DFT-PBEsol predicts that Al2 Ru1 [I4/mmm, no. 139] (-1.5% uniaxial strain along [100]) has a lowest optical phonon at the zone centre (negative if imaginary) of 254.0 cm⁻¹.

optB86b-vdW gives Ge3Si7 [Imm2] a hole mass (harmonic mean over directions) of 0.177 m_e.